First-principles data

cubic PdTlSi (space group P213, cubic) by r2SCAN → volume 21 Å³/atom
orthorhombic Ra2MnO3 (space group Pnma, orthorhombic) by r2SCAN+U → net moment 0.0 μB/atom
orthorhombic GeWO4 (space group Pnna, orthorhombic) by r2SCAN → volume 13 Å³/atom
orthorhombic ZnBe3Te4 (space group Pmn21, orthorhombic) by r2SCAN → calculated least direct gap 2.42 eV